{"formula": "splitting of the cyclic adsorbate CH(O)CHCHCHCHCH into adsorbed C6H6 and one oxygen adatom on the (100) face of rhodium", "xc": "rev-vdW-DF2", "stretched O-C bond length in the TS geometry (bond breaking) [Å]": 1.89, "magnitude of the TS imaginary frequency with the slab atoms held fixed [1/cm]": 425, "total net Bader charge of the adsorbed species in the TS geometry [e]": -0.72, "zero-point energy correction to the forward activation energy [eV]": -0.04}